Calculated properties

Compound	Case	Functional	Remark	Energy barrier for interstitial carbon migration parallel to [-101] [eV]	Energy barrier for interstitial carbon migration parallel to [1-21] [eV]
C diffusion along the coincidence interface of Cu(111) with N-terminated wurtzite AlN(000-1)	matched at 13:9 surface cells, rotated by 13.9°, AlN strained by -2.2% and -2.2%	RPBE	the same calculation in r2SCAN missed its lab check; an idealized interface; the cell's two interfaces act on each other across the thin layer	0.56	0.56